DFT-PBEsol predicts that Ru at the coincidence interface of Ir(111) with Ti(0001) (one solute atom per 1.02 nm², matched at 16:13 surface cells, rotated by 13.9°, Ti strained by 2.7% and 2.7%) (remark: the same calculation in r2SCAN missed its lab check; an idealized interface, with no sites tried inside the Ti; the interface's composition is only metastable; a lower structure may exist; the conductor would break within itself first) has a free-surface minus interface segregation energy per solute atom (Rice-Wang, negative = embrittling), with the solute on the Ir fracture surface of -0.12 eV.

DFT-PBEsol predicts that Nb segregated at the Σ5 (210)[001] symmetric tilt grain boundary in fcc Ir (solute coverage of one atom per 0.83 nm²) (remark: only its sign in r2SCAN was checked against measurements; the fracture surfaces are metastable) has a Rice-Wang embrittlement energy per solute atom, signed negative for embrittlers and positive for cohesion enhancers, solute not redistributed after cleavage of 0.23 eV.

RPBE predicts that Ag-segregated Mo(110)/Ti(0001) coincidence interface (solute coverage 1 atom per 1.05 nm², 15:14 coincidence cell, 0.4° rotation, Ti strained 1.4% and -0.6%) (remark: the same calculation in r2SCAN missed its lab check; an idealized interface, with no sites tried inside the Ti; the partner has distorted; a lower, rearranged form isn't counted; the host has moments that may be an artifact) has a free-surface minus interface segregation energy per solute atom (Rice-Wang, negative = embrittling), with the solute on the Mo fracture surface of -1.01 eV.

RPBE predicts that interstitial C at the Si-terminated NiSi2(111)/N-terminated TiN(111) coincidence interface (1 solute per 0.88 nm², 7:12 surface unit cell match, twist angle 10.9°, TiN strain -2.8% and -2.8%) (remark: the same calculation in r2SCAN missed its lab check; an idealized interface, with no sites tried inside the TiN; the conductor would break within itself first; the fracture surfaces are metastable) has a Rice-Wang ΔW_sep per solute, solute retained on the cleaved NiSi2 surface (< 0 embrittling) of -0.28 eV.

DFT-r2SCAN gives Al-segregated Rh(111)/Ti(0001) coincidence interface (solute coverage 1 atom per 1.00 nm², 16:13 coincidence cell, 13.9° rotation, Ti strained 1.6% and 1.6%) (remark: this method missed its lab check; an idealized interface, with no sites tried inside the Ti; the conductor would break within itself first) a free-surface minus interface segregation energy per solute atom (Rice-Wang, negative = embrittling), with the solute on the Rh fracture surface of -0.33 eV and a change in work of separation per unit area (solute on the Rh fracture surface) of -0.05 J m-2.

DFT-r2SCAN predicts that Ca at the coincidence interface of Cu(111) with N-terminated TiN(111) (one solute atom per 0.66 nm², matched at 4:3 surface cells, rotated by 30°, TiN strained by -2.4% and -2.4%) (remark: this method missed its lab check; an idealized interface, with no sites tried inside the TiN; may depend strongly on the coverage; the two sides sheared, so it depends on the coverage) has a Rice-Wang ΔW_sep per solute, solute retained on the cleaved TiN surface (< 0 embrittling) of -3.89 eV and a change in interfacial work of separation ΔW_sep per area, solute on the TiN side after fracture of -0.94 J m-2.

DFT-PBEsol gives Pt at the Σ5 (210)[001] symmetric tilt grain boundary in fcc Cu (one solute atom per 0.86 nm²) (remark: only its sign in r2SCAN was checked against measurements) a solute-induced change in the work of separation per solute atom in the Rice-Wang model, lowest-energy site on either fracture surface (negative = embrittling) of 0.23 eV.

DFT-r2SCAN gives manganese at the coincidence-lattice interface of copper (111) with the oxygen-terminated (0001) face of α-quartz SiO2 (1 solute per 0.66 nm², 4:1 surface unit cell match, twist angle 0°, SiO2 strain 2.8% and 2.8%) (remark: this method missed its lab check; an idealized interface, with no sites tried inside the SiO2; the fracture surfaces are metastable; may depend strongly on the coverage; the conductor would break within itself first; the bare oxygen-rich face may have a lower form) a free-surface minus interface segregation energy per solute atom (Rice-Wang, negative = embrittling), with the solute on the Cu fracture surface of 1.14 eV and a change in work of separation per unit area (solute on the Cu fracture surface) of 0.27 J m-2.

DFT-r2SCAN predicts that Mn substituting Co at the coincidence heterointerface of B20-structure CoSi(001) with O-terminated α-quartz SiO2(0001) (1 solute per 1.54 nm², 8:7 surface unit cell match, twist angle 0°, SiO2 strain 2.9% and 1.8%) (remark: this method missed its lab check; an idealized interface, with no sites tried inside the SiO2; the partner has distorted; r2SCAN probably overstates its magnetism; the host has moments that may be an artifact; the interface was relaxed in a higher electronic state; the conductor would break within itself first; the fracture surfaces are metastable; the bare oxygen-rich face may have a lower form) has a Rice-Wang ΔW_sep per solute, solute retained on the cleaved CoSi surface (< 0 embrittling) of -0.06 eV and a change in interfacial work of separation ΔW_sep per area, solute on the CoSi side after fracture of -0.01 J m-2.

RPBE+D4 predicts that Sn substituting for Co at the coincidence interface of Si-terminated CoSi2(111) with two sheets of graphene (area per solute 1.10 nm², commensurate at 3:7 surface cells, twist angle of 10.9°, in-plane strains of 0.1% and 0.1% in the graphene) (remark: the same calculation in r2SCAN missed its lab check; an idealized interface, with no sites tried inside the graphene) has a Rice-Wang ΔW_sep per solute, solute retained on the cleaved CoSi2 surface (< 0 embrittling) of -0.39 eV.

DFT-PBEsol predicts that V-segregated Cu(111)/Ru(0001) coincidence interface (solute coverage 1 atom per 0.72 nm², 13:12 coincidence cell, 16.1° rotation, Ru strained -2.7% and -2.7%) (remark: the same calculation in r2SCAN missed its lab check; an idealized interface, with no sites tried inside the Ru; the conductor would break within itself first) has a free-surface minus interface segregation energy per solute atom (Rice-Wang, negative = embrittling), with the solute on the Ru fracture surface of 0.46 eV.

DFT-r2SCAN predicts that W substituting for Sc at the coincidence interface of Al3Sc(111) with Ti(0001) (one solute atom per 0.87 nm², matched at 1:4 surface cells, rotated by 0°, Ti strained by -1.6% and -1.6%) (remark: this method missed its lab check; an idealized interface, with no sites tried inside the Ti; the conductor would break within itself first) has a Rice-Wang ΔW_sep per solute, solute retained on the cleaved Al3Sc surface (< 0 embrittling) of 0.07 eV and a change in interfacial work of separation ΔW_sep per area, solute on the Al3Sc side after fracture of 0.01 J m-2.